(2×1)-reconstructed Ge(100) surface with each dimer atom capped by a single F, etch step (*Ge)2(*GeF)GeF + H2O(g) → (*Ge)2(*GeF)Ge(OH) + HF(g) (H2O replacing F), in-plane cell area of 1.28 nm²; r2SCAN+rVV10; Ge-O distance at the transition state (a bond that the reaction forms): 1.98 Å; F-H distance at the transition state (a bond that the reaction forms): 1.49 Å; oxygen–hydrogen separation in the transition state for the bond that breaks: 1.03 Å; germanium–fluorine separation in the transition state for the bond that breaks: 2.26 Å